compound & symmetry & system & theory & remark & result \\
\hline
Mg$_{2}$ScAl$_{3}$O$_{8}$ & No. 166 & - & MACE-MPA-0 (machine-learned potential) & without LO-TO splitting & maximum zone-center phonon frequency (no LO-TO splitting) 690 cm^-1 \\
ZrMoN$_{2}$ & No. 187 & - & PBE & - & formation energy from the elements -0.9 eV per atom \\
Pd$_{3}$Te & No. 225 & - & LDA & - & electronic density of states near the Fermi level (within about 0.2 eV) 0.430 states/eV per atom; average band velocity magnitude at E$_{F}$ 6.862 10⁵ m/s \\
HfSi$_{5}$C$_{6}$ & No. 156 & - & PBEsol & without LO-TO splitting & maximum zone-center phonon frequency (no LO-TO splitting) 899 cm^-1 \\
Zn$_{3}$S$_{2}$Se & No. 156 & - & PBEsol & - & lattice parameter a 3.854 Å; cell length c 18.90 Å; mass density 4.634 g/cm^3; average nearest-neighbour interatomic distance 2.343 Å; shortest Zn nearest-neighbour distance 2.313 Å; maximum first-shell Zn–neighbour separation r$_{max}$ 2.439 Å \\
InAl$_{2}$GaS$_{6}$ & No. 146 & +2.4% biaxial strain in the (11-20) plane & LDA & - & average electron effective mass 0.14 m_0 \\
AgGaOTe & No. 160 & - & revTPSS & - & electronic density of states near the Fermi level (within about 0.2 eV) 0.307 states/eV per atom \\
α-cristobalite SiO2 & P41212 & -1.5% uniaxial strain along [001], other dimensions held & non-SCC DFTB (tight binding) & - & strain energy 0.371 meV atom⁻¹; σ$_{uniaxial}$ (tensile > 0) -0.570 GPa \\
Pb$_{2}$ScTaO$_{6}$ & No. 25 & - & r2SCAN+rVV10 & - & average electron effective mass 0.33 m_0 \\
MoWCo$_{6}$ & No. 187 & - & PBE & - & magnetization M 0.2 Bohr magnetons per atom \\
SnSi4C5 & I-4m2 & +1.5% biaxial strain in the (100) plane & PET-OMAD-S (machine-learned potential) & - & strain energy 7.372 meV atom⁻¹; direction-averaged in-plane stress σ$_{ip}$ (positive for tension) 6.800 GPa \\
HfNb$_{3}$N$_{4}$ & No. 25 & -0.75% biaxial strain in the (010) plane & PBEsol & - & average volume per atom 11 Å3/atom \\
Sn3SSeTe & No. 156 & - & PET-OMat-S (machine-learned potential) & without LO-TO splitting & maximum zone-center phonon frequency (no LO-TO splitting) 182 cm^-1 \\
BN & - & 2D sheet, +1.5% biaxial strain in its plane & LDA & - & strain energy 13.64 meV atom⁻¹; avg. in-plane σ$_{2D}$ (tension > 0) 5.181 N/m \\
PbGa$_{2}$O$_{4}$ & No. 9 & -0.75% biaxial strain in the (001) plane & LDA & - & strain energy 0.716 meV atom⁻¹; direction-averaged in-plane stress σ$_{ip}$ (positive for tension) -1.085 GPa \\
GaBN$_{2}$ & No. 160 & - & PBEsol & - & minimum optical phonon frequency ω$_{min}$ at the Γ point (imaginary modes negative) 260.0 cm^-1; orientationally averaged electronic relative permittivity ε$_{r}$,∞ 5.444; zero-frequency electronic refractive index (directional average) 2.333; optical anisotropy Δn (n$_{e}$ − n$_{o}$) 0.052 \\